Crystal	System	Theory	Remark	Result
oxygen vacancy with F added, close to the interface between Al2O3 and 4H-SiC(0001)	0.8 Å into the amorphous Al2O3 from interface 1, the Si face, (0001), of 4H-SiC against Al2O3	hybrid DFT (HSE06)	one site in one model; a metastable level; includes a wider rearrangement of the stack; this method missed its lab check	thermodynamic charge-state transition energy (0/-1) measured from the valence band top of 4H-SiC 2.26 eV
surface reaction SiH2I2* → SiH2I* + I* on silicon-terminated CoSi2(111) precovered with 1.8 PF3/nm²	1.12 nm² cell	RPBE//rev-vdW-DF2	the reactant is unbound in this method, so this means little	ETS − EIS, with the adsorbed reactant as initial state 0.64 eV
InN:Si (P6₃mc) with [Si] = 8.9×10²⁰ cm⁻³ (2.78% of In sites)	periodic array of neutral dopants, at the undoped r2SCAN lattice, no spin-orbit coupling	TASK on r2SCAN geometries	the same calculation in HSE06 missed its lab check	cc component of the optical mass tensor for undoped host bands rigidly filled to the same electron density 0.367 m0; optical effective mass normal to c of the undoped host at the same electron density in the rigid-band approximation 0.403 m0
(0001) surface of InN, hydrogen-terminated away from the reaction site	reaction NH3(g) + C2H5* → NH2* + C2H6(g) (exchange with a surface group; the molecule's H atom bonds to the surface group's C atom, and the rest of the molecule stays on the surface) at a surface In atom, H on three top atoms in four, a neighbouring In bears H, 1.30 nm² cell	ωB97M-V//r2SCAN+rVV10	not checked against measurements; includes a rearrangement after desorption	ΔE_des of the gaseous product -0.07 eV